[r²SCAN] BaAsF5 (Pbcm): mean Bader basin volume (Ba) = 23.7 Å³, mean Bader basin volume (As) = 16.0 Å³, mean Bader basin volume (F) = 15.4 Å³
[r2SCAN+rVV10] Cd3Tl2Sb3 (C2/m): mean Bader basin volume (Cd) = 23.4 Å³, mean Bader basin volume (Tl) = 29.9 Å³, mean Bader basin volume (Sb) = 34.5 Å³
[r²SCAN] tetragonal CeC2: mean Bader basin volume (Ce) = 18.7 Å³, mean Bader basin volume (C) = 13.9 Å³
[r²SCAN] beta-TiIr (Pm-3m): mean Bader basin volume (Ti) = 8.9 Å³, mean Bader basin volume (Ir) = 21.1 Å³
[r2SCAN+U] CsPu2F8 (C2/m): mean Bader basin volume (Cs) = 32.0 Å³, mean Bader basin volume (Pu) = 16.2 Å³, mean Bader basin volume (F) = 14.6 Å³
[r²SCAN] CaYbGe2N4 (I-4): mean Bader basin volume (Ca) = 12.2 Å³, mean Bader basin volume (Yb) = 15.2 Å³, mean Bader basin volume (Ge) = 9.0 Å³, mean Bader basin volume (N) = 14.9 Å³
[r²SCAN] Na5IO4Cl2 (Amm2): mean Bader basin volume (Na) = 9.3 Å³, mean Bader basin volume (I) = 22.4 Å³, mean Bader basin volume (Cl) = 37.7 Å³, mean Bader basin volume (O) = 19.5 Å³
[r2SCAN+U] ZnMoF5 (C2/c): mean Bader basin volume (Zn) = 9.2 Å³, mean Bader basin volume (Mo) = 13.3 Å³, mean Bader basin volume (F) = 14.7 Å³
[r²SCAN] MgGa2HfO6 (R3): mean Bader basin volume (Mg) = 4.7 Å³, mean Bader basin volume (Ga) = 7.2 Å³, mean Bader basin volume (Hf) = 10.0 Å³, mean Bader basin volume (O) = 12.6 Å³
[r²SCAN] LuPdGe (Imm2): mean Bader basin volume (Lu) = 14.5 Å³, mean Bader basin volume (Pd) = 21.2 Å³, mean Bader basin volume (Ge) = 19.7 Å³
[r²SCAN] Zr6Al7 (R-3m): mean Bader basin volume (Zr) = 18.5 Å³, mean Bader basin volume (Al) = 19.0 Å³
[r2SCAN+rVV10] AuPSe (Pca21): mean Bader basin volume (Au) = 22.1 Å³, mean Bader basin volume (P) = 20.0 Å³, mean Bader basin volume (Se) = 24.1 Å³
[r2SCAN+rVV10] C16H18N2O3 (P21): mean Bader basin volume (C) = 9.7 Å³, mean Bader basin volume (H) = 5.7 Å³, mean Bader basin volume (O) = 15.3 Å³, mean Bader basin volume (N) = 13.2 Å³
[r²SCAN] La3NiN (Pnma): mean Bader basin volume (La) = 24.9 Å³, mean Bader basin volume (Ni) = 28.4 Å³, mean Bader basin volume (N) = 15.5 Å³
[r²SCAN] CuCrSnSe4 (Imma): mean Bader basin volume (Cu) = 15.8 Å³, mean Bader basin volume (Cr) = 10.9 Å³, mean Bader basin volume (Sn) = 16.7 Å³, mean Bader basin volume (Se) = 27.8 Å³
[r²SCAN] Cu3Zn (I4/mmm): mean Bader basin volume (Cu) = 12.0 Å³, mean Bader basin volume (Zn) = 11.7 Å³
[r2SCAN+rVV10] 2H-MoS2 (P63/mmc): mean Bader basin volume (Mo) = 12.4 Å³, mean Bader basin volume (S) = 21.1 Å³
[r²SCAN] Ir3Zn2Ga (Cmmm): mean Bader basin volume (Ir) = 17.7 Å³, mean Bader basin volume (Zn) = 9.5 Å³, mean Bader basin volume (Ga) = 9.6 Å³
[r²SCAN] ordered LaGe0.5Si1.5 (Imm2): mean Bader basin volume (La) = 22.8 Å³, mean Bader basin volume (Ge) = 23.4 Å³, mean Bader basin volume (Si) = 21.8 Å³
[r²SCAN] HfZr2Pd (P4/mmm): mean Bader basin volume (Hf) = 22.0 Å³, mean Bader basin volume (Zr) = 18.0 Å³, mean Bader basin volume (Pd) = 22.9 Å³
[r2SCAN+rVV10] SbAs2P (R3m): mean Bader basin volume (Sb) = 24.4 Å³, mean Bader basin volume (As) = 21.9 Å³, mean Bader basin volume (P) = 21.9 Å³
[r²SCAN] TiNiRhPt (Pmmm): mean Bader basin volume (Ti) = 8.8 Å³, mean Bader basin volume (Ni) = 11.3 Å³, mean Bader basin volume (Rh) = 15.8 Å³, mean Bader basin volume (Pt) = 18.2 Å³
[r²SCAN] SrV3O9 (C2221): mean Bader basin volume (Sr) = 17.9 Å³, mean Bader basin volume (V) = 7.7 Å³, mean Bader basin volume (O) = 18.4 Å³
[r²SCAN] Zr2Ni2In (P42/mnm): mean Bader basin volume (Zr) = 14.4 Å³, mean Bader basin volume (Ni) = 17.2 Å³, mean Bader basin volume (In) = 22.3 Å³
[r²SCAN] Sc3PdAl12 (P4/mmm): mean Bader basin volume (Sc) = 11.5 Å³, mean Bader basin volume (Pd) = 23.4 Å³, mean Bader basin volume (Al) = 17.3 Å³
[r²SCAN] Zr5Mn4Al (Pmmm): mean Bader basin volume (Zr) = 18.0 Å³, mean Bader basin volume (Mn) = 19.5 Å³, mean Bader basin volume (Al) = 21.3 Å³
[r2SCAN+rVV10] PdIrSe4 (P2/m): mean Bader basin volume (Pd) = 16.0 Å³, mean Bader basin volume (Ir) = 17.2 Å³, mean Bader basin volume (Se) = 21.5 Å³
[r²SCAN] Mn2Co3Zn3 (Pmmm): mean Bader basin volume (Mn) = 11.4 Å³, mean Bader basin volume (Co) = 12.8 Å³, mean Bader basin volume (Zn) = 12.7 Å³
[r²SCAN] TaW4Cr (P4/mmm): mean Bader basin volume (Ta) = 14.1 Å³, mean Bader basin volume (W) = 16.9 Å³, mean Bader basin volume (Cr) = 11.3 Å³
[r²SCAN] Ag5Sn (C2): mean Bader basin volume (Ag) = 17.9 Å³, mean Bader basin volume (Sn) = 20.0 Å³
[r²SCAN] Sr6Au5As (Immm): mean Bader basin volume (Sr) = 19.5 Å³, mean Bader basin volume (Au) = 35.6 Å³, mean Bader basin volume (As) = 37.5 Å³
[r²SCAN] Tl3Mn2CrS6 (C2/m): mean Bader basin volume (Tl) = 26.5 Å³, mean Bader basin volume (Mn) = 10.3 Å³, mean Bader basin volume (Cr) = 10.0 Å³, mean Bader basin volume (S) = 23.5 Å³